{"compound": "Li2CdZn2SnS6", "space_group": "P-4, tetragonal", "method": "r2SCAN", "D_calc [g/cm3]": 3.63, "cohesive energy (E_coh) [eV/atom]": 3.32}
{"compound": "Sr3V2O8", "space_group": "R-3", "method": "r2SCAN", "D_calc [g/cm3]": 4.47, "decomposition energy ΔE_d (compound minus competing phases) [meV per atom]": -36, "cohesive energy (E_coh) [eV/atom]": 6.01}
{"compound": "NdNiGa", "space_group": "P4/nmm, tetragonal", "system": "(001) surface, spin polarisation off", "method": "r2SCAN", "WF [eV]": 2.35}
{"compound": "Zr2TaRe3", "space_group": "R-3m", "system": "(01-15) surface", "method": "r2SCAN", "WF [eV]": 4.24}
{"compound": "BaCaMgTe3", "space_group": "Cmcm, orthorhombic", "method": "r²SCAN+rVV10", "D_calc [g/cm3]": 4.74, "decomposition energy ΔE_d (compound minus competing phases) [meV per atom]": 24, "cohesive energy (E_coh) [eV/atom]": 3.96}
{"compound": "Li8Sr3Ca3CuP3N12", "space_group": "P21, monoclinic", "method": "HSE06", "mean atomic volume [A^3/atom]": 12.3}
{"compound": "Sr3Ge2Te6", "space_group": "R-3c, rhombohedral", "method": "HSE06", "mean atomic volume [A^3/atom]": 37.3}
{"compound": "Cs2GeTe3", "space_group": "C2/m", "method": "HSE06", "theoretical E_g^dir [eV]": 1.04, "theoretical SOC-corrected band gap [eV]": 1.00}
{"compound": "Ba4Zn4Ge19", "space_group": "I-42m, tetragonal", "system": "(101) surface", "method": "r2SCAN", "E_vac − E_VBM [eV]": 3.99}
{"compound": "K2Ba6Ge4Te5", "space_group": "C2, monoclinic", "method": "r²SCAN+rVV10", "net spin moment [μB/atom]": 0.00}
{"compound": "AgCu6O8", "space_group": "Pmn21, orthorhombic", "method": "r2SCAN", "mean atomic volume [A^3/atom]": 11.2}
{"compound": "CsBa2LaPt2Zn2C12", "space_group": "P-3m1, trigonal", "method": "r2SCAN", "net spin moment [μB/atom]": 0.00}